DFT results

formula & space group & functional & result \\
\hline
ThIr3B2 & P6/mmm & r2SCAN+rVV10 & degree of current spin polarization (negative when minority-spin dominated) 13 %; square root of the Fermi-surface average of v_F² 6.52 10⁵ m/s; smallest principal value of the plasma frequency tensor 2.90 eV; resistivity × mean free path (ρλ) 13.9 10⁻¹⁶ Ω m²; ρ0λ along the optimal transport axis 6.3 10⁻¹⁶ Ω m²; ρ0λ along the worst transport axis 35.2 10⁻¹⁶ Ω m² \\
Mo3AgTe3 & P63/m & r2SCAN+rVV10 & volumetric mass density 7.26 g/cm^3; energy above the convex hull of competing phases 72 meV per atom; E_coh 4.25 eV atom⁻¹; total density of states (TDOS) at EF 0.10 per eV per atom \\